Zr3N2 (R-3m), -2.4% uniaxial strain along [1-100]; r²SCAN; mean transverse normal strain: 0.605 %
Sn2SiSe6 (R-3); CAM-B3LYP; computed band gap: 3.42 eV
Sc3BiSeTe5 (Cm), +2% biaxial strain in the (100) plane, other dimensions held; HSE; computed lowest direct band-gap energy E_dir: 1.435 eV
rhombohedral perovskite potassium niobate, under biaxial strain of +2% in the (11-20) plane, other dimensions fixed; HSE12s; computed lowest direct band-gap energy E_dir: 5.099 eV
CrTiSi3C5 (P3m1), under biaxial strain of -1% in the (0001) plane; CHGNet 0.3.0 (machine-learned potential); E_strain: 1.748 meV/atom; mean in-plane stress σ∥ (positive = tensile): -3.021 GPa
zinc blende indium nitride; PET-OMat-S (machine-learned potential); average κL at room temperature: 115.7 W/m-K; mean phonon thermal conductivity κph at room temperature, excluding phonon-isotope scattering: 117.5 W/m-K [experiment: InN (P63mc): thermal conductivity 1.2 W/(cm K)]
AgAuCaGeTe4 (I-4); PET-MAD-S 1.6 (machine-learned potential); ΔHf: -0.41 eV/atom
Sc3Hf2ZrIr6 (C2/m); PET-MAD-S 1.6 (machine-learned potential); V/N: 17.2 Å3/atom
InPO2S2 (P1); GGA-PBEsol; transverse wave speed cT in a polycrystalline solid: 1.822 km s⁻¹; elastic-constant Debye temperature TD: 218.5 K
In3AsSb2 (P3m1); PET-OMAD-S (machine-learned potential) (remark: without LO-TO splitting); highest optical phonon frequency at Γ: 202 cm^-1
Li2H6PtO6 (P-3); rVV10; V/N: 7.6 Å3/atom
LiSrP (P-6m2); LDA; lowest Γ-point phonon frequency excluding acoustic modes (imaginary reported as negative): 134.8 cm^-1